First-principles data

PBE predicts that LuPd3 [Pm-3m] has a density of 12.00 g/cm³, an energy above competing phases of -181 meV/atom, a cohesive energy of 4.71 eV/atom and a states at Fermi level of 0.60 per eV per atom.

r2SCAN predicts that SrRuZnP2 [P4/nmm] has a density of 5.41 g/cm³, an energy above competing phases of 52 meV/atom, a cohesive energy of 4.16 eV/atom and a states at Fermi level of 0.25 per eV per atom.

r2SCAN gives MnSnTe2 [I41/amd] a density of 6.21 g/cm³ and a cohesive energy of 3.10 eV/atom.

r2SCAN gives MgZnSi2P4 [Pc] a density of 2.81 g/cm³, an energy above competing phases of 16 meV/atom and a cohesive energy of 3.71 eV/atom.